DFT results

optB88-vdW//rev-vdW-DF2 predicts that the reaction CH3CH2OH* → CH2CH2OH* + H* on Co(0001) (remark: not checked against measurements) has a ΔrE for separately adsorbed species of 0.24 eV.